Task: estimate the r2SCAN meta-GGA result for the (110) surface of ScMg2Zn [F-43m].
Answer: surface energy σ 1.03 J m⁻²

Q: What does r2SCAN+U give for the (0 1 0) surface of CrNb(P2O7)2 [P1] (remark: may be polar)?
A: The surface energy σ is 1.01 J m⁻².

Task: estimate the r2SCAN meta-GGA result for the (110) surface of NdZnGa3 [I-4m2].
Answer: surface energy σ 0.86 J m⁻²

Q: What does r2SCAN meta-GGA give for the (131) surface of Ti4BeN2 [Cmcm]?
A: The surface energy σ is 2.42 J m⁻².